Calculated properties

Zr4GaC2As in P-6m2, No. 187
functional: r2SCAN
average interband ε₂ between 800 and 2500 nm: 19

Ag4AuIn in C2/m, No. 12
functional: r2SCAN
average interband ε₂ between 800 and 2500 nm: 22

CrNi in P4/mmm
functional: r2SCAN
average interband ε₂ between 800 and 2500 nm: 39

YPd14Au in P4/mmm, No. 123
functional: r2SCAN
average interband ε₂ between 800 and 2500 nm: 51

HfTi5Fe4 in P4/mmm
functional: r2SCAN
average interband ε₂ between 800 and 2500 nm: 32

Tc3Ru in P63/mmc, No. 194
functional: r2SCAN
average interband ε₂ between 800 and 2500 nm: 51

MgGa2Ge2 in P-3m1, No. 164
functional: r2SCAN
average interband ε₂ between 800 and 2500 nm: 16

ScZr4Ni5Sn5 in R3m, No. 160
functional: r2SCAN
average interband ε₂ between 800 and 2500 nm: 6.1

Ba2AgSn in P21/m, No. 11
functional: r2SCAN
average interband ε₂ between 800 and 2500 nm: 16

Sc2AlB2 in Cmmm, No. 65
functional: r2SCAN
average interband ε₂ between 800 and 2500 nm: 21

NaNbB4 in P6/mmm, No. 191
functional: r2SCAN
average interband ε₂ between 800 and 2500 nm: 15

VNi2Ir2 in C2/m
functional: r2SCAN
average interband ε₂ between 800 and 2500 nm: 62

Ta3AlC2 MAX phase
functional: r2SCAN
average interband ε₂ between 800 and 2500 nm: 29

Li2Pd5Sn in I4/mmm, No. 139
functional: r2SCAN
average interband ε₂ between 800 and 2500 nm: 44

HfTiTa2B4 in Pmm2, No. 25
functional: r2SCAN
average interband ε₂ between 800 and 2500 nm: 24

Hf5Ru6Sb in Immm
functional: r2SCAN
average interband ε₂ between 800 and 2500 nm: 18